1. silica [R3̄m, #166], gap: G0W0: the Bethe-Salpeter equation (on r2SCAN's bands, from G0W0's gap) theoretical first bright exciton energy (based on the G0W0 gap) 8.75 eV
2. As₂S₉ [R32, #155], gap: G0W0: the Bethe-Salpeter equation (on r2SCAN's bands, from G0W0's gap) theoretical first bright exciton energy (based on the G0W0 gap) 3.10 eV
3. lithium aluminate [I4̄2d, #122], gap: G0W0: the Bethe-Salpeter equation (on r2SCAN's bands, from G0W0's gap) theoretical first bright exciton energy (based on the G0W0 gap) 7.91 eV